Q: What does r2SCAN+rVV10 give for Pd2Te3 (space group R-3c)?
A: The B0 is 84 GPa.

Q: What does DFT-r2SCAN give for Ti3Nb2C4 (space group C2/m)?
A: The B0 is 223 GPa.

Task: estimate the DFT-r2SCAN result for Y4Mg3Ir (space group P4/mmm).
Answer: B0 54 GPa

Task: estimate the DFT-r2SCAN result for Ba2NdSbO6 (space group Fm-3m).
Answer: B0 137 GPa

Task: estimate the DFT-r2SCAN result for CuPdSbSe3 (space group P2_12_12_1).
Answer: B0 41 GPa

Q: What does DFT-r2SCAN give for K2MgMo2O8·2H2O (space group P-1)?
A: The B0 is 38 GPa.

Q: What does DFT-r2SCAN give for KB21H18 (space group C2)?
A: The B0 is 10 GPa.

Task: estimate the DFT-r2SCAN result for L21 DyAg2In.
Answer: B0 88 GPa

Task: estimate the DFT-r2SCAN result for Ti3Ta2Nb3 (space group Immm).
Answer: B0 131 GPa

Q: What does DFT-r2SCAN give for Mg5ZnSn (space group P4/mmm)?
A: The B0 is 47 GPa.

Task: estimate the r2SCAN+rVV10 result for C6H10N3O6PZn (space group P-1).
Answer: B0 22 GPa

Q: What does DFT-r2SCAN give for Sc3CuGa5 (space group P-62m)?
A: The B0 is 96 GPa.

Q: What does DFT-r2SCAN give for ordered Zr0.5Ti0.5Zn2 (space group F-43m)?
A: The B0 is 116 GPa.

Q: What does DFT-r2SCAN give for Pd6PtAu (space group C2/m)?
A: The B0 is 189 GPa.

Task: estimate the r2SCAN+rVV10 result for C4H6O7Sr (space group P21).
Answer: B0 28 GPa

Q: What does DFT-r2SCAN give for CaHfIr2 (space group P4/mmm)?
A: The B0 is 136 GPa.